Be3ZnSeTe3 (Pm), -2% biaxial strain in the (100) plane by PBEsol -> energy relative to the unstrained cell 7.909 meV/atom, mean in-plane stress, positive in tension -2.949 GPa